First-principles data

## Ti2MnFe (space group Pm-3m)
LDA results
remark: doubtful
E_f: -0.43 eV atom⁻¹

## CoNiAs (space group Pnma)
PBEsol results
E_f: -0.28 eV atom⁻¹